Simulation summary

Task: estimate the r2SCAN meta-GGA result for interstitial O near the interface of amorphous HfO2 on amorphous InGa3Zn2O8 (3.4 Å into the amorphous HfO2 from interface 2, bonded to 2 Hf + 1 O at charge +2, bonded to 3 Hf at charge -2) (remark: one site in one model; one charge is only metastable; the glass itself may hold the carrier; includes a wider rearrangement of the stack; not converged with the cell's size; the same calculation in HSE06 missed its lab check).
Answer: transition level above valence band of amorphous InGa3Zn2O8 (+2/+1) -0.13 eV

Task: estimate the HISS result for C on O's site next to La on Hf's site in monoclinic HfO2 (P21/c) (on the O site with 4 Hf neighbours at a mean 2.20 Å, net spin 0 μB at charge -1 and 1 μB at charge -2, in a metastable form at charge -2) (remark: a lower electronic state was found; other motions may carry the capture; the host also self-traps holes; from an extrapolated curve; such barriers missed their lab check, and real ones can be far lower).
Answer: Marcus capture barrier (hole capture at charge -2) 0.37 eV

Task: estimate the B2GP-PLYP-D3(BJ)//ωB97X-D3(BJ) result for the gas-phase dissociation CrO2(NEtMe)2 → CrO(NEtMe)2 + O (remark: not checked against measurements; the double hybrid and the other functionals disagree; spin-contaminated).
Answer: bond dissociation energy at 0 K 6.76 eV

Q: What does PBEsol ΔSCF on HSE06 geometries give for an O atom (bonded to 1 H at 0.97 Å, 1 Ga at 1.81 Å and 1 Zn at 2.05 Å; bonded to the added H; 5.9 Å into the amorphous InGaZnO4 from the interface) at an O vacancy with added 2 H (charge +4; 5.5 Å into the amorphous InGaZnO4 from the interface) in a stack of amorphous HfO2 on amorphous InGaZnO4 (remark: atoms' shifts narrowly missed their lab check; one small model of the interface; includes a wider rearrangement of the stack; atoms move off their sites; the passivant doesn't stay bonded at the defect)?
A: The core-level O 1s binding-energy shift (relative to the same atom without the defect) is 1.76 eV, the initial-state part of the O 1s shift (relative to the same atom without the defect) is 1.05 eV and the final-state (screening) part of the O 1s shift (relative to the same atom without the defect) is 0.71 eV.

Q: What does r2SCAN meta-GGA give for an O atom (bonded to 2 In and 1 Ga; 3.58 Å from the defect) at interstitial H (charge +1; as a hydroxyl; nearest metals In at 2.5 Å, Zn at 2.5 Å, Zn at 2.8 Å, In at 2.9 Å and In at 3.0 Å) in a-InGaZnO (In:Ga:Zn = 3:2:1) (remark: such values missed their lab check; a learned potential made the glass)?
A: The quadrupole coupling C_Q of ¹⁷O is 4.98 MHz and the field-gradient asymmetry η is 0.72.

Task: estimate the rev-vdW-DF2 result for an ordered monolayer of the thiol C4H10S (R-SH → RS* + H*, R = butyl, H* on a surface anion) on bare (110)-oriented RuO2 surface (remark: not checked against measurements; r2SCAN+rVV10's magnetism here may be an artefact; a small difference, which magnifies errors; at one density or more, without spin, though the layer may be magnetic).
Answer: reaction energy per added molecule (on going from 2.55 to 3.40 per nm², negative if favourable) -1.5 eV and reaction energy per added molecule (on going from 3.40 to 5.10 per nm², negative if favourable) -1.7 eV

Task: estimate the RPBE ΔSCF on r²SCAN+rVV10 geometries result for an F atom (in C4HF5, which has no bond to the surface; bonded to C; F-C 1.32 Å; one of 4 alike) of reacted hexafluorobutadiene (split into C4HF5 (with H from the slab, with no bond to the surface) and HF (with H from the slab, with no bond to the surface)) on TiN(111) with a mixed O/OH termination (O:OH = 2:1) filling all sites of the next N layer (adsorbate coverage of 1.08 per nm²) (remark: not checked against measurements; an idealized termination; other products may be lower).
Answer: core-level F 1s binding-energy shift (relative to F bonded to C in gaseous C4F6, F-C 1.31 Å, after adding the adsorbate-free surface's work function) -3.62 eV

Q: What does rev-vdW-DF2 give for the reaction MoOCl4* → MoCl4* + O* on Mo(321) precovered with 7.2 CO per nm² (1.11 nm² cell) (remark: this method missed its lab check on clean surfaces' barriers; the saddle has no imaginary mode on a rigid slab; the layer rearranges into a higher form than its reference, and a lower one may exist; any barrier to entering the layer is left out; further bonds break past the saddle)?
A: The energy of the transition state relative to the gas-phase reactant is -4.33 eV.

Task: estimate the r²SCAN on r²SCAN+rVV10 geometries result for the reaction Zr-O + HCl → Zr-Cl + H-O of one molecule with one Zr-O bond in Zr2Al2O7 with an amorphous structure (one representative site: d(Zr–O) = 2.18 Å, attacked Zr neighbors 7 O, leaving O neighbors 1 Al + 3 Zr, ∠Zr–O–X = 99°, 99°, 131° from this bond) (remark: the same calculation in r2SCAN+rVV10 missed its lab check on reaction energies; a learned potential made the glass; other bonds change too; the search is unsure in glasses with a metal; the molecule falls apart with no barrier; the attacked bond doesn't fully break; includes a lasting rearrangement of the glass).
Answer: reaction energy (from the free gas and the empty glass, negative if favourable) 2.42 eV

Q: What does r2SCAN meta-GGA give for an O atom (bonded to 3 Ga; 3.97 Å from the defect) (the lower in coupling of 2 such) at interstitial H (charge -1; as a hydroxyl; nearest metals Ga at 2.4 Å, Ga at 2.6 Å, Ga at 2.6 Å, Ga at 2.7 Å and Ga at 2.8 Å) in glassy Ga2O3 (remark: such values missed their lab check; a learned potential made the glass; metals trap two of the electrons; includes a lasting rearrangement of the glass)?
A: The quadrupole coupling C_Q of ¹⁷O is 4.86 MHz and the field-gradient asymmetry η is 0.20.

Q: What does optB88-vdW on rev-vdW-DF2 geometries give for an ordered monolayer of the phosphonic acid C11H26NO3P (R-PO(OH)2 → RPO3H* + ½ H2, R = 11-aminoundecyl) on bare Ir(111) (4.49 molecules per nm², 2 per cell) (remark: this kind of calculation missed its lab check; such changes were mostly too negative; noisy by about 0.05 eV)?
A: The change in work function on coating is -2.51 eV.

Task: estimate the r2SCAN meta-GGA result for a substitutional Ir impurity in ruthenium metal (P6_3/mmc, No. 194).
Answer: Bader charge of Ir -0.43 e, magnetic moment of Ir 0 μB and shortest Ir-Ru distance 2.65 Å